When interstitial Te in CdHgTe$_{2}$ (Pmn2$_{1}$, #31) (Δμ at the growth limit of lowest defect ΔH$_{f}$) is calculated with r2SCAN+rVV10 with HSE06 band edges (remark: further charges may be stable), the defect formation energy with E$_{F}$ halfway between the VBM and CBM is 1.38 eV.